Simulation summary

gallium antimonate (Cmmm, No. 65) by r²SCAN → √⟨u²⟩ per Cartesian component for Ga at 298 K 0.060 Å, √⟨u²⟩ per Cartesian component for Sb at 298 K 0.050 Å, √⟨u²⟩ per Cartesian component for O at 298 K 0.069 Å
perovskite GdTiO3 by r2SCAN+U → √⟨u²⟩ per Cartesian component for Gd at 298 K 0.069 Å, √⟨u²⟩ per Cartesian component for Ti at 298 K 0.060 Å, √⟨u²⟩ per Cartesian component for O at 298 K 0.078 Å
BaCo(SeO3)2 (Pnma, No. 62) by r2SCAN+U → √⟨u²⟩ per Cartesian component for Ba at 298 K 0.107 Å, √⟨u²⟩ per Cartesian component for Co at 298 K 0.087 Å, √⟨u²⟩ per Cartesian component for Se at 298 K 0.088 Å, √⟨u²⟩ per Cartesian component for O at 298 K 0.117 Å
SrZn(SeO4)2 (R-3, No. 148) by r²SCAN → √⟨u²⟩ per Cartesian component for Sr at 298 K 0.129 Å, √⟨u²⟩ per Cartesian component for Zn at 298 K 0.096 Å, √⟨u²⟩ per Cartesian component for Se at 298 K 0.084 Å, √⟨u²⟩ per Cartesian component for O at 298 K 0.113 Å
Mn3Al9Si (P63/mmc) by r²SCAN → √⟨u²⟩ per Cartesian component for Mn at 298 K 0.061 Å, √⟨u²⟩ per Cartesian component for Al at 298 K 0.078 Å, √⟨u²⟩ per Cartesian component for Si at 298 K 0.069 Å
γ-SeO2 (Pmc21) by r2SCAN+rVV10 → √⟨u²⟩ per Cartesian component for Se at 298 K 0.108 Å, √⟨u²⟩ per Cartesian component for O at 298 K 0.134 Å
GaAl4Sb5 (Imm2) by r2SCAN+rVV10 → √⟨u²⟩ per Cartesian component for Ga at 298 K 0.107 Å, √⟨u²⟩ per Cartesian component for Al at 298 K 0.105 Å, √⟨u²⟩ per Cartesian component for Sb at 298 K 0.098 Å
Na2PdF4 (P21/c) by r²SCAN → √⟨u²⟩ per Cartesian component for Na at 298 K 0.128 Å, √⟨u²⟩ per Cartesian component for Pd at 298 K 0.100 Å, √⟨u²⟩ per Cartesian component for F at 298 K 0.129 Å